Calculated properties

NaLiTaNbO6 (space group C2) / GGA-PBEsol (remark: doubtful: the cell and its end members may not have kept one structure) / Li2TaNbO6–Na2TaNbO6 mixing energy (C2 endmembers as reference): -1.115 meV per atom